Computed values

hexagonal gallium nitride, pair made of Fe substituting for Ga and a N self-interstitial, charge +1, spin 5/2, about C1 symmetry, nucleus: Fe with 5 N at 1.90 to 2.03 Å, part of the defect and with the most spin
functional: PBEsol on HSE06 geometries
remark: transition-metal guests' couplings missed their lab check; a state with opposed spins is lower; not HSE06's ground state; the orbital term is left out, and may be large
isotropic component of the ⁵⁷Fe A tensor: -7.85 MHz
iron-57 axial hyperfine constant (A∥ − A_iso)/2: 2.69 MHz